Calculated properties

AgMnAs2O7 (space group C2) by r2SCAN+U and HSE06 → frequency ω of the strongest infrared-active mode 697 cm⁻¹, integrated intensity of the strongest infrared absorption band 3032 km/mol, total IR intensity 8848 km/mol, highest polar LO phonon frequency 933 cm⁻¹
monoclinic yttrium manganese fluoride (YMnF5) (space group C2/c) by r2SCAN+U and HSE06 → frequency ω of the strongest infrared-active mode 464 cm⁻¹, integrated intensity of the strongest infrared absorption band 535 km/mol, total IR intensity 2070 km/mol, highest polar LO phonon frequency 612 cm⁻¹
orthorhombic barium phosphide (Ba5P4) (space group Cmce) by r2SCAN+rVV10 and r2SCAN → frequency ω of the strongest infrared-active mode 159 cm⁻¹, integrated intensity of the strongest infrared absorption band 1299 km/mol, total IR intensity 4407 km/mol, highest polar LO phonon frequency 250 cm⁻¹
monoclinic strontium calcium tin selenide (Sr2CaSnSe4) (space group P2/m) by r2SCAN+rVV10 and r2SCAN → frequency ω of the strongest infrared-active mode 131 cm⁻¹, integrated intensity of the strongest infrared absorption band 380 km/mol, total IR intensity 2281 km/mol, highest polar LO phonon frequency 227 cm⁻¹
hexagonal Sr5O(AsO4)3 (space group P6_3/m) by r2SCAN and HSE06 → frequency ω of the strongest infrared-active mode 803 cm⁻¹, integrated intensity of the strongest infrared absorption band 2522 km/mol, total IR intensity 9594 km/mol, highest polar LO phonon frequency 875 cm⁻¹
orthorhombic CaTi2O2(PO4)2 (space group Fdd2) by r²SCAN → frequency ω of the strongest infrared-active mode 650 cm⁻¹, integrated intensity of the strongest infrared absorption band 3150 km/mol, total IR intensity 19199 km/mol, highest polar LO phonon frequency 1143 cm⁻¹
monoclinic Bi2Si2O7 (space group C2/m) by r²SCAN → frequency ω of the strongest infrared-active mode 834 cm⁻¹, integrated intensity of the strongest infrared absorption band 2528 km/mol, total IR intensity 11799 km/mol, highest polar LO phonon frequency 1107 cm⁻¹
triclinic Mg2FeTeO6 (space group P1) by r2SCAN+U and HSE06 → frequency ω of the strongest infrared-active mode 505 cm⁻¹, integrated intensity of the strongest infrared absorption band 760 km/mol, total IR intensity 6303 km/mol, highest polar LO phonon frequency 752 cm⁻¹
Hg2ZnS3 (space group P3m1) by r²SCAN → frequency ω of the strongest infrared-active mode 182 cm⁻¹, integrated intensity of the strongest infrared absorption band 1305 km/mol, total IR intensity 2245 km/mol, highest polar LO phonon frequency 327 cm⁻¹
trigonal AgAsTeO6 (space group P-31c) by r²SCAN → frequency ω of the strongest infrared-active mode 528 cm⁻¹, integrated intensity of the strongest infrared absorption band 2352 km/mol, total IR intensity 5021 km/mol, highest polar LO phonon frequency 717 cm⁻¹
cubic IrSbTe (space group P2_13) by r²SCAN → frequency ω of the strongest infrared-active mode 199 cm⁻¹, integrated intensity of the strongest infrared absorption band 495 km/mol, total IR intensity 685 km/mol, highest polar LO phonon frequency 219 cm⁻¹
alpha-rubidium oxalate by r²SCAN → frequency ω of the strongest infrared-active mode 1580 cm⁻¹, integrated intensity of the strongest infrared absorption band 1152 km/mol, total IR intensity 3200 km/mol, highest polar LO phonon frequency 1640 cm⁻¹
spinel zinc rhodium oxide by r²SCAN → frequency ω of the strongest infrared-active mode 530 cm⁻¹, integrated intensity of the strongest infrared absorption band 3577 km/mol, total IR intensity 3763 km/mol, highest polar LO phonon frequency 626 cm⁻¹
Zr2Ni2InSb (space group I-42d) by r²SCAN → frequency ω of the strongest infrared-active mode 222 cm⁻¹, integrated intensity of the strongest infrared absorption band 672 km/mol, total IR intensity 1905 km/mol, highest polar LO phonon frequency 253 cm⁻¹
wurtzite gallium phosphide by r²SCAN → frequency ω of the strongest infrared-active mode 360 cm⁻¹, integrated intensity of the strongest infrared absorption band 380 km/mol, total IR intensity 601 km/mol, highest polar LO phonon frequency 396 cm⁻¹; vs experiment: GaP (F-43m): zone-centre LO phonon 403 cm⁻¹ (300 K, Raman)
tetragonal Cu2HgI4 (copper(I) tetraiodomercurate(II)) (space group P-42m) by r2SCAN+rVV10 and r2SCAN → frequency ω of the strongest infrared-active mode 118 cm⁻¹, integrated intensity of the strongest infrared absorption band 173 km/mol, total IR intensity 380 km/mol, highest polar LO phonon frequency 144 cm⁻¹